Formula; Space group; Theory; ΔHf [eV atom⁻¹]
SrRh2Ga2; P4/nmm; r2SCAN; -0.73
Ta3NbMn8; P3m1; r2SCAN; -0.08